{"formula": "NbSnPtTe6", "sg": "R3", "case": "+2% biaxial strain in the (0001) plane", "xc": "r2SCAN+SOC", "density of states within about 0.2 eV of the Fermi level [states/eV per atom]": 0.411}
{"formula": "Y3ScO6", "sg": "R-3", "case": "+1.5% [0001] uniaxial strain", "xc": "DFT (PBEsol)", "energy relative to the unstrained cell [meV/atom]": 1.167, "uniaxial stress, positive in tension [GPa]": 1.927}
{"formula": "UPdGe", "sg": "P-62m", "xc": "DFT (PBEsol)", "density of states within about 0.2 eV of the Fermi level [states/eV per atom]": 2.020, "spin polarisation near the Fermi level [%]": 74.32, "largest spin moment on one atom [μB]": 2.049}
{"formula": "Nb16CuPt", "sg": "Cmmm", "xc": "DFT (r2SCAN)", "lattice constant a [Å]": 9.929, "lattice constant b [Å]": 13.80, "lattice constant c [Å]": 4.597, "density [g/cm³]": 9.203, "mean distance to the nearest neighbour [Å]": 2.793, "shortest distance from Pt to its first shell of neighbours [Å]": 2.817}
{"formula": "As2O3", "sg": "R3m", "case": "-3% [1-100] uniaxial strain, lateral dimensions fixed", "xc": "rVV10", "remark": "doubtful: it relaxed to a cell whose proportions differ from the given one's by over 8%", "mean electron effective mass [electron masses]": 0.44}
{"formula": "MoZrTi2O8", "sg": "P422", "xc": "DFT (r2SCAN)", "lattice constant a [Å]": 5.006, "lattice constant c [Å]": 4.881, "density [g/cm³]": 5.580, "mean distance to the nearest neighbour [Å]": 1.936, "shortest distance from O to its first shell of neighbours [Å]": 1.890, "longest distance from O to its first shell of neighbours [Å]": 1.890}
{"formula": "BaMg2La", "sg": "Fm-3m", "xc": "SevenNet-0 (machine-learned potential)", "remark": "without LO-TO splitting", "highest zone-center phonon frequency [cm⁻¹]": 139}
{"formula": "CAuClSe", "sg": "Cmcm", "xc": "r2SCAN0", "calculated smallest direct gap [eV]": 3.923}
{"formula": "Cu2ZnHfS4", "sg": "Pmn2_1", "xc": "DFT (PBEsol)", "remark": "doubtful", "mean electron effective mass [electron masses]": 1.09}
{"formula": "MAX-phase Zr2InN", "case": "+1% [0001] uniaxial strain", "xc": "DFT (r2SCAN)", "lattice constant a [Å]": 3.283, "lattice constant c [Å]": 15.04, "density [g/cm³]": 7.361, "mean distance to the nearest neighbour [Å]": 2.491, "shortest distance from Zr to its first shell of neighbours [Å]": 2.275, "longest distance from Zr to its first shell of neighbours [Å]": 2.275, "measured": "unstrained Zr2InN (MAX phase, P63/mmc): a = 3.27, c = 14.83 Å; unstrained Zr2InN (hexagonal, P63/mmc): density 7.53 g/cm³ (X-ray density)"}
{"formula": "Ta3NbMo2", "sg": "I4/mmm", "case": "+1% biaxial strain in the (001) plane", "xc": "DFT (LDA)", "calculated band gap [eV]": 0.00}
{"formula": "PtGa", "sg": "R-3m", "xc": "DFT (LDA)", "density of states within about 0.2 eV of the Fermi level [states/eV per atom]": 0.345, "mean Fermi velocity [10⁵ m/s]": 8.732}
{"formula": "wolframite-type NiMoO4", "sg": "P2/c", "case": "at 5 GPa", "xc": "DFT (r2SCAN)", "volume [Å³ per atom]": 10.2}
{"formula": "Pb5Sn3", "sg": "P4/mmm", "xc": "DFT (r2SCAN)", "calculated band gap [eV]": 0.00}
{"formula": "InBiSb2S3Te3", "sg": "Cm", "case": "Cm site ordering, fraction of unlike pairs = 67%", "xc": "PBE0", "remark": "doubtful: it includes the strain energy of another functional's geometry", "energy relative to the Pm order [meV/atom]": 0.327}
{"formula": "C8H18As2O4", "sg": "C2/m", "case": "pressure: 1 GPa", "xc": "DD-RSH-CAM", "calculated smallest direct gap [eV]": 7.626}